Simulation summary

compound & case & method & remark & nearest-neighbor Mg-Cu distance (shortest) [Å] & nearest-neighbor Mg-Al distance (shortest) [Å] & net atomic charge of the Mg solute from Bader analysis [e] & normal expansion relative to the clean grain boundary [Å] \\
\hline
Mg substituting for Al at the (101)[010] symmetric tilt grain boundary in θ-CuAl$_2$ & solute coverage 4.34 atoms/nm² & r²SCAN & a lower structure of the clean boundary exists & 2.62 & 2.92 & 1.57 & 0.13 \\